formula	space group	method	remark	result
CaPdN	No. 129	r2SCAN+rVV10	-	max. atomic moment 0.44 μ_B; magnetisation μ_0M 0.25 T; absolute spin polarisation at the Fermi level 87 %; energy of the lowest non-ferromagnetic order relative to the ferromagnetic state 29 meV per magnetic atom
ZrCu	No. 221	r²SCAN	-	max. atomic moment 0.41 μ_B; magnetisation μ_0M 0.26 T; absolute spin polarisation at the Fermi level 3 %
FeGa2Te4	No. 82	r2SCAN+rVV10	-	max. atomic moment 3.31 μ_B; magnetisation μ_0M 0.00 T; energy of the lowest non-ferromagnetic order relative to the ferromagnetic state -15 meV per magnetic atom
Li2CrO2F	P63/mmc	r2SCAN+U	-	max. atomic moment 2.40 μ_B; magnetisation μ_0M 0.00 T; energy of the lowest non-ferromagnetic order relative to the ferromagnetic state -54 meV per magnetic atom
Li2CoCrO4	No. 10	r2SCAN+U	-	max. atomic moment 2.39 μ_B; magnetisation μ_0M 0.00 T; energy of the lowest non-ferromagnetic order relative to the ferromagnetic state -30 meV per magnetic atom
CeReN3	No. 221	r²SCAN	the magnetic order is undecided	max. atomic moment 0.81 μ_B; magnetisation μ_0M 0.00 T; absolute spin polarisation at the Fermi level 0.0 %
ZnZrTe	No. 129	r2SCAN+rVV10	the magnetic order is undecided	max. atomic moment 0.17 μ_B; magnetisation μ_0M 0.07 T; absolute spin polarisation at the Fermi level 13 %; energy of the lowest non-ferromagnetic order relative to the ferromagnetic state 2 meV per magnetic atom
antiperovskite Ce3InN	-	r²SCAN	the magnetic order is undecided	max. atomic moment 0.83 μ_B; magnetisation μ_0M 0.00 T; absolute spin polarisation at the Fermi level 0.0 %; energy of the lowest non-ferromagnetic order relative to the ferromagnetic state 0.0 meV per magnetic atom
Zr4HCl4	R3m	r2SCAN+rVV10	the magnetic order is undecided	max. atomic moment 0.08 μ_B; magnetisation μ_0M 0.03 T; absolute spin polarisation at the Fermi level 5 %; energy of the lowest non-ferromagnetic order relative to the ferromagnetic state 3 meV per magnetic atom
Sr2CaAl3	No. 166	r²SCAN	-	max. atomic moment 0.12 μ_B; magnetisation μ_0M 0.07 T; absolute spin polarisation at the Fermi level 9 %; energy of the lowest non-ferromagnetic order relative to the ferromagnetic state 5 meV per magnetic atom
Nb2CuBe3	No. 166	r²SCAN	the magnetic order is undecided	max. atomic moment 0.29 μ_B; magnetisation μ_0M 0.00 T; absolute spin polarisation at the Fermi level 0.0 %; energy of the lowest non-ferromagnetic order relative to the ferromagnetic state -3 meV per magnetic atom
LiMnBi	No. 129	r2SCAN+rVV10	-	max. atomic moment 4.31 μ_B; magnetisation μ_0M 0.00 T; energy of the lowest non-ferromagnetic order relative to the ferromagnetic state -262 meV per magnetic atom